First-principles data

rev-vdW-DF2 predicts that SiBr3I adsorbed on Si-terminated ZrSi2(021) (axes c < a < b) (remark: this method missed its lab check on binding energies) has a harmonic free energy of adsorption at 10 Pa (200 °C) of 0.54 eV, a harmonic free energy of adsorption at 10 Pa (300 °C) of 0.80 eV and a harmonic free energy of adsorption at 10 Pa (400 °C) of 1.06 eV. harmonic transition-state theory on r2SCAN+rVV10//rev-vdW-DF2 gives the conversion of adsorbed CH3CH and adsorbed oxygen into adsorbed CH2CH and adsorbed OH on Ir(111) (remark: the same calculation in rev-vdW-DF2 missed its lab check on barriers) a log10 of the forward rate constant in s⁻¹ (200 °C, per site at unit coverages) of 2.3, a log10 of the forward rate constant in s⁻¹ (300 °C, per site at unit coverages) of 4.1, a log10 of the forward rate constant in s⁻¹ (400 °C, per site at unit coverages) of 5.4 and a log10 of the backward rate constant in s⁻¹ (300 °C, per site at unit coverages) of 3.7. ωB97M-V/SMD//B3LYP-D4 predicts that the aqueous cleavage of the Si-O bond of Si(OH)2F-OSi(OH)3 (a cluster model of SiO2) by water (helped by acetic acid) (3 added explicit waters, c(etchant) = 1 mol/L, along the associative path) (remark: this method missed its lab check) has a Gibbs energy of the product complex relative to the separated reactants (25 °C) of 20.7 kJ/mol. rev-vdW-DF2 gives PhEt adsorbed on Ru(10-15) (PhEt: ethylbenzene) (remark: this method missed its lab check) an adsorption energy (negative if bound) of -2.70 eV and a formation energy (against CH4(g) and H2(g)) of 4.80 eV. r2SCAN+rVV10 predicts that Al0.67Sc0.33N, layered hexagonal, buckling suppressed by constraint, B dopant on 8.33% of cation sites (epitaxially strained to the (0001) plane of the wurtzite phase at -2% biaxial strain, single Al28Sc16B4N48 SQS) (remark: not checked against measurements) has an energy relative to the wurtzite film of 268.2 meV per formula unit. r2SCAN+rVV10//rev-vdW-DF2 gives the adsorbed TaH2 species on the N-terminated (10-11) facet of ε-phase TaN (remark: the same calculation in rev-vdW-DF2 missed its lab check) a formation energy (against Ta(s) and H2(g)) of -0.60 eV. ωB97M-V//ωB97X-D3(BJ) predicts that the cleavage of an isolated Ir(NH2)⁺ ion into NH2⁺ and a neutral iridium atom (remark: not checked against measurements) has a dissociation energy at 0 K of 6.17 eV. r2SCAN+rVV10 predicts that Zr_Mo–H_ad complex in free-standing monolayer 2H-MoS2 (remark: the same atoms are lower as another defect; such values missed their lab check) has a transition level above valence band (+1/0) of -0.21 eV, a transition level below conduction band (+1/0) of 1.98 eV, a transition level relative to the vacuum level (+1/0) of -6.37 eV, a transition level above valence band (0/-1) of 0.70 eV, a transition level below conduction band (0/-1) of 1.07 eV and a transition level relative to the vacuum level (0/-1) of -5.46 eV. r2SCAN meta-GGA predicts that 3.0×10²¹ cm⁻³ P-doped SiC (polytype 4H, P63mc, C-site dopant fraction 6.25%) (ordered neutral h-site dopants, 4 Si neighbors, undoped-host lattice (r2SCAN), site sym. 3m, w/o SOC) (remark: not checked against measurements; another form is close in energy, and other methods may prefer it; its carriers are neither clearly free nor bound) has a shift on doping of the lowest level into which the valence band edge splits of -0.421 eV, a spectral weight of the lowest level into which the valence band edge splits of 31 %, a shift on doping of the second-lowest level into which the valence band edge splits of 0.325 eV and a spectral weight of the second-lowest level into which the valence band edge splits of 63 %. PBEsol ΔSCF on r2SCAN+rVV10 geometries predicts that an O atom (in ClMoO2; bonded to Mo, and to Hf of the surface) of the adsorbed product of the step O-H* + MoO2Cl2 → O-MoO2Cl* + HCl on amorphous HfO2 with 6.7 OH per nm² (coverage 0.84 per nm²) (remark: not checked against measurements; one small patch, and a learned potential made the glass; the product may have lower forms) has a core-level O 1s binding-energy shift (relative to O bonded to Mo in gaseous MoO2Cl2) of -3.36 eV. r2SCAN meta-GGA gives oxygen vacancy near the a-HfO2/a-InGa3Zn2O8 interface (site with 1 Ga, 1 Hf and 1 Zn neighbors in amorphous InGa3Zn2O8, 0.7 Å away from interface 1, electron chemical potential at the a-InGa3Zn2O8 VBM, with respect to O2 molecules) (remark: one site in one model; includes a wider rearrangement of the stack; not converged with the cell's size; not checked against measurements) a formation energy (charge +1) of 1.93 eV. scalar-relativistic LDA predicts that a free pair of neutral phosphorus and tin atoms (lowest state found, E(AB) − E(A) − E(B)) (remark: not checked against measurements) has an interaction energy (2 Å apart) of -3.130 eV and an interaction energy (2.2 Å apart) of -3.769 eV. PBEsol on r2SCAN geometries predicts that the recoil ejection of Si from the surface of bare Si(111), with adatoms and rest atoms (2×2) (kick along the outward normal to the Si atom, which has 3 Si-Si bonds to the surface and lies 0.70 Å below the highest atom, 1.54 nm² cell at 0 K) (remark: the same calculation in r2SCAN missed its lab check on differences between elements' cohesive energies) has a frozen-atom removal energy (to take neutral Si far away with every atom frozen) of 6.74 eV. HSE06 + transition-state theory with r2SCAN prefactors predicts that V_O in a-Ga-Zn-O (Ga:Zn = 1:2) (sample #7, 156 atoms) (remark: a learned potential made the glass; not checked against measurements; corrected for the glass's own relaxation) has a log10 of the defect's diffusivity in cm²/s (at 100 °C, Fermi level at the conduction band minimum, with trapping at charge 0) of -21.1, a log10 of the defect's diffusivity in cm²/s (at 200 °C, Fermi level at the conduction band minimum, with trapping at charge 0) of -16.4, a log10 of the defect's diffusivity in cm²/s (at 300 °C, Fermi level at the conduction band minimum, with trapping at charge 0) of -13.5 and a log10 of the defect's diffusivity in cm²/s (at 400 °C, Fermi level at the conduction band minimum, with trapping at charge 0) of -11.6. DFT (PBEsol) predicts that layered hexagonal (held flat) GaN with Zn on 12.5% of the cation sites and Ti on 12.5% of the cation sites (stress-free, one quasi-random Ga36Zn6Ti6N48 cell) (remark: not checked against measurements) has an energy relative to the wurtzite phase of 311.3 meV per formula unit. PBEsol on r2SCAN geometries predicts that Ta substituting for W at the unstable stacking fault for 1/2[11-1] slip on (112) in W [Im-3m] (remark: not checked against measurements) has a segregation energy (on the site nearest the fault plane, negative if bound) of 0.068 eV. r2SCAN-D4//ωB97X-D3(BJ) gives the gas-phase dissociative ionization e⁻ + Zr(NEtMe) → Zr + NEtMe⁺ (rearranged) + 2 e⁻ (remark: not checked against measurements; a ground state's spin is unsure; an atom's spin-orbit lowering may be too small) a thermochemical threshold energy at 0 K of 8.75 eV. scalar-relativistic ωB97M-V predicts that a free pair of neutral titanium and zinc atoms (classical trajectories on the repulsive branch of the lowest potential curve found, at the stated c.m. energy) (remark: not checked against measurements) has a momentum-transfer cross section (at 100 eV) of 3.45 Å², a momentum-transfer cross section (at 300 eV) of 2.04 Å², a momentum-transfer cross section (at 1000 eV) of 1.05 Å² and a momentum-transfer cross section (at 3000 eV) of 0.544 Å². r2SCAN meta-GGA gives Sc-doped polar orthorhombic Hf0.5Zr0.5O2 (Pca2₁) with Sc on 6.25% of cation sites and charge-compensating vacancies on 1.56% of O sites ((001) film, -3% biaxial strain, Hf15Zr15Sc2O63 SQS cell, homogeneous polarization switching via Pbcm with O crossing the cation planes) (remark: the same calculation in r2SCAN+rVV10 missed its lab check; real films switch at far lower fields) an intrinsic coercive field from the path's steepest slope (forward) of 19.4 MV/cm and an intrinsic coercive field from the path's steepest slope (backward) of 18.8 MV/cm. ωB97M-V/SMD//B3LYP-D4 gives the aqueous cleavage of the Sn-O bond of Sn(OH)3-OZn(OH)(H2O)2 (a cluster model of an oxide of In, Ga, Zn or Sn, such as IGZO or ITO) by acid hydrolysis with H3O⁺ (3 further explicit waters, etchant at 1 mol/L, hydrolysis) (remark: this method missed its lab check; the change with temperature is unreliable; the metal has fewer neighbors than in many solids, so may react far more easily than its film; the metal may hold too few waters; ωB97M-V's barriers on metals are below measured ones; forms with a further bridge, which can be much lower, were left out) a Gibbs energy barrier at 80 °C (largest rise from the reactants or any minimum reached first) of 76.8 kJ/mol, a log10 of the Eyring rate per bond in s⁻¹ (80 °C, 1 mol/L of etchant) of 1.5, a Gibbs energy barrier at 160 °C (largest rise from the reactants or any minimum reached first) of 78.1 kJ/mol and a log10 of the Eyring rate per bond in s⁻¹ (160 °C, 1 mol/L of etchant) of 3.5. r2SCAN with semicore states gives an In atom (bonded to 5 O at 2.06 to 2.18 Å) in amorphous In-Ga-Zn-O (In:Ga:Zn = 1:1:4) (quenched, defect-free, sample ID 1) (remark: such values missed their lab check, which had only other elements; a learned potential made the glass) a quadrupole coupling C_Q of ¹¹⁵In of 114 MHz. PBEsol + defect scattering theory predicts that substitutional Mn (MnAg) in Ag [Fm-3m] (remark: the functionals differ widely) has a residual resistivity in the dilute limit of 3.03 μΩ cm per at.%. RPBE//rev-vdW-DF2 predicts that the elementary step *HF → *F + *H on Rh(211) (remark: not checked against measurements) has a reaction energy (each species adsorbed separately) of -0.52 eV. DFT (PBEsol) predicts that wurtzite Al0.75Sc0.25N alloyed with B at 12.5% of the cation sites (no applied stress, one SQS realization with cell contents Al30Sc12B6N48) (remark: the same calculation in r2SCAN+rVV10 missed its lab check) has an electromechanical coupling kt² of 24.6 %. r2SCAN+rVV10 predicts that Co-doped polar orthorhombic Hf0.5Zr0.5O2 (Pca2₁) with Co on 9.38% of cation sites and charge-compensating vacancies on 4.69% of O sites (fully relaxed, one Zr15Hf14Co3O61 special quasirandom structure (SQS), single-domain, x_1 along the long axis and x_3 along P, with P referenced to fluorite) (remark: not checked against measurements) has an elastic constant C44 of 63 GPa, an elastic constant C55 of 61 GPa and an elastic constant C66 of 90 GPa. rev-vdW-DF2//r2SCAN+rVV10 predicts that the reaction Ru(tmm)(CO)3 → C7H5O3Ru* + H* (by C-H scission; Ru(tmm)(CO)3 = tricarbonyl(trimethylenemethane)ruthenium) at a full inhibitor layer of butanal (bound by butanal → C4H7O* + ½ H2; 5.9 per nm²), less one molecule per cell, on clean molybdenum (110) surface (supercell area of 1.54 nm²) (remark: not checked against measurements; an unconfirmed saddle; the inhibitors move aside, over an unknown barrier) has a transition-state energy (relative to the separated reactants) of 1.98 eV, an activation barrier (from the adsorbed state) of 2.27 eV and a shift of the transition-state energy by the inhibitor (inhibited less uninhibited surface, each at its best site) of 6.59 eV. r2SCAN-D4//ωB97X-D3(BJ) predicts that H⁻ formation from gaseous GeH(NH2) by electron-induced ion-pair dissociation, leaving Ge(NH2)⁺ (remark: not checked against measurements) has a thermochemical threshold energy at 0 K of 9.16 eV. r2SCAN+rVV10 gives a surface N atom (bonded to 2 H and Si, and to Al of the adsorbate; donating an H bond to N; level with the adsorbate-free surface's top heavy atom) beside intact adsorbed AlHMe2 on β-Si3N4(0001) surface with 6.0 NH2 and 6.0 NH groups per nm² (0.67 nm⁻² coverage) a shortest bond length N-H of 1.02 Å, a longest bond length N-H of 1.03 Å, a bond length N-Si of 1.79 Å, a bond length N-Al (to the adsorbate) of 2.01 Å and a hydrogen-bond length from H to its acceptor (donated to N) of 1.98 Å. rev-vdW-DF2 gives the elementary step Al(CH3CH(CH2)CH3)3F* → Al(CH3CH(CH2)CH3)2F* + CH3CH(CH2)CH3* over the Al-terminated (110) surface of Al3Ta (remark: this method puts whole depositions too far uphill) a reaction energy (each species adsorbed separately) of -0.39 eV. transition-state theory on optB88-vdW//r2SCAN+rVV10 (no better than guessing on published processes) gives the initial uptake of bis(cyclopentadienyl)ruthenium after the inhibitor butanethiol (100 Pa; a layer with a one-molecule gap in each cell wherever it stays) on bare TiN(100) versus amorphous SiO2 with 4.1 OH per nm² (precursor supplied at 10 Pa) (remark: r2SCAN+rVV10 missed its lab check on sticking probabilities; first steps on ideal surfaces, not a film's selectivity; one patch of a glass that a learned potential made; the limits are for a further step that takes 1 s or no time; the slab has a lower form; this approach missed its lab check on selectivity; uptake on TiN(100) may be too low) a lower limit of log10 of the uptake rate on TiN(100) over that on SiO2 (150 °C) of -29.6, a lower limit of log10 of the uptake rate on TiN(100) over that on SiO2 (250 °C) of -26.2, a lower limit of log10 of the uptake rate on TiN(100) over that on SiO2 (350 °C) of -22.6, a upper limit of log10 of the uptake rate on TiN(100) over that on SiO2 (150 °C) of -26.9, a upper limit of log10 of the uptake rate on TiN(100) over that on SiO2 (250 °C) of -22.6 and a upper limit of log10 of the uptake rate on TiN(100) over that on SiO2 (350 °C) of -19.6. r2SCAN on r2SCAN+rVV10 geometries predicts that the reaction Ta-O + HF → Ta-F + H-O of one molecule with one Ta-O bond in Ta2O5 glass (min. found across such bonds) (remark: the same calculation in r2SCAN+rVV10 missed its lab check on reaction energies; a learned potential made the glass; the search is unsure in glasses with a metal; the attacked bond doesn't fully break) has a reaction energy (from the free gas and the empty glass, negative if favourable) of -1.20 eV. B2GP-PLYP-D3(BJ)//ωB97X-D3(BJ) gives the gas-phase dissociative electron attachment e⁻ + InMe(NMe2)2 → InMe(NMe2) + NMe2⁻ (remark: not checked against measurements) a thermochemical threshold energy at 0 K of 2.03 eV.